Computed values

Crystal, Symmetry, Case, Functional, Mean distance to the nearest neighbour [Å], Distance between the film's outermost nuclei [Å], Shortest distance between two atoms [Å]
La3Pd3Ge, "Imm2, no. 44", "(010) slab, t_film = 8.6 Å", r2SCAN, 2.760, 6.909, 2.506
NbNiGe, Pnma, "(100) surface, 6.2 Å film", r2SCAN, 2.418, 5.881, 2.280
Y6AuSe5, "C2/m, no. 12", "(010) slab, t_film = 12.1 Å", PBEsol, 2.811, 10.36, 2.724
In2PAs, "Pmn21, no. 31", "(100) slab, t_film = 4.2 Å", HSE06, 2.527, 2.828, 2.482
silver permanganate (AgMnO4), "P21/c, no. 14", "(010) slab, t_film = 8.3 Å", r2SCAN, 1.710, 7.462, 1.591
HgPbO3, "R-3, no. 148", "(11-20) slab, t_film = 11.6 Å", r2SCAN, 2.131, 11.16, 2.004
Rb2CuCl2Br2, "Cmce, no. 64", "(001) slab, t_film = 10.7 Å", r2SCAN, 2.623, 10.23, 2.229
Ti2Mo3, "C2/m, no. 12", "(100) slab, t_film = 19.0 Å", r2SCAN, 2.626, 17.55, 2.489
NbPtSi, "Pnma, no. 62", "(110) slab, t_film = 6.6 Å", r2SCAN, 2.414, 5.692, 2.314
Fe3Al4, "I4/mmm, no. 139", "(100) slab, t_film = 7.4 Å", PBEsol, 2.456, 6.256, 2.367
MoCr, Cmmm, "(010) surface, 8.5 Å film", PBEsol, 2.491, 6.499, 2.404
Ba4Bi2S, "C2/m, no. 12", "(010) slab, t_film = 9.6 Å", HSE06, 3.121, 7.401, 2.923